DFT results

With r2SCAN+rVV10 and r2SCAN, we obtain for SrCa4Se5 (C2/m, No. 12) a hole Frohlich coupling of 1.74, a hole polaron binding of 56 meV, a hole polaron mass of 1.0 m_e and a mean longitudinal polar phonon of 31 meV.

Calculations on Ba2CaWN4 (Fddd, No. 70) with r2SCAN yield a hole Frohlich coupling of 3.21, a hole polaron binding of 119 meV, a hole polaron mass of 2.5 m_e and a mean longitudinal polar phonon of 36 meV.

With r2SCAN+rVV10 and r2SCAN, we obtain for CuZn2GaTe4 (I-42m, No. 121) a hole Frohlich coupling of 0.297, a hole polaron binding of 7.3 meV and a mean longitudinal polar phonon of 25 meV.

Calculations on Ba2CuF7 (C2/c, No. 15) with r2SCAN yield a hole Frohlich coupling of 25.7 and a mean longitudinal polar phonon of 29 meV.

With r2SCAN+rVV10 and r2SCAN, we obtain for ZrSnO3 (R-3) a hole Frohlich coupling of 1.63, a hole polaron binding of 118 meV, a hole polaron mass of 0.80 m_e and a mean longitudinal polar phonon of 71 meV.